At the PBE0-D3(BJ) on r2SCAN+rVV10 geometries level, the reaction Si-C + H2 → Si-H + H-C of one molecule with one Si-C bond in hydrogenated amorphous silicon carbide (SiC:H) with 42% H (modelled as Si40C44H60) (at one 1.94 Å bond picked for a low transition state, with the attacked Si bonded to 3 C and 1 Si, and the leaving C to 1 H and 3 Si at angles of 105°, 111° and 112° to the bond) (remark: not checked against measurements; the glass is a bond-switching model) shows an insertion energy of the intact molecule from the gas phase to a site beside the bond in the empty glass of 0.59 eV.

According to r2SCAN+rVV10, the reaction Si-N + H2 → Si-H + H-N of one molecule with one Si-N bond in hydrogenated amorphous silicon nitride (SiN:H) with 20% H (modelled as Si44N62H26) (at one 1.88 Å bond picked for a low transition state, with the attacked Si bonded to 4 N, and the leaving N to 3 Si at angles of 119° and 129° to the bond) (remark: not checked against measurements; the glass is a bond-switching model; counted from a lower form of the glass) has an insertion energy of the intact molecule from the gas phase to a site beside the bond in the empty glass of 0.28 eV.

At the r2SCAN+rVV10 level, the reaction Si-O + HF → Si-F + H-O of one molecule with one Si-O bond in SiO$_{2}$ glass with six Si atoms per OH group (represented by Si$_{36}$O$_{75}$H$_{6}$) (a single 1.62 Å bond, picked for its low product energy, between the attacked Si (bound to 4 O) and the leaving O (bound to 2 Si, bond angle 138°)) (remark: not checked against measurements; the glass is a bond-switching model) shows an insertion energy of the intact molecule from the gas phase to a site beside the bond in the empty glass of -0.56 eV.

According to PBE0-D3(BJ) on r2SCAN+rVV10 geometries, the reaction Si-H + CH3OH → Si-OCH3 + H2 of one molecule with one Si-H bond in a-SiCN:H with 39 at.% H (modeled as Si$_{36}$N$_{22}$C$_{28}$H$_{54}$) (at a 1.49 Å scissile bond chosen as representative, where the attacked silicon has 1 H, 2 N and 1 C ligands and the leaving hydrogen binds 1 Si) (remark: not checked against measurements; the glass is a bond-switching model) has an insertion energy of the intact molecule from the gas phase to a site beside the bond in the empty glass of -0.56 eV.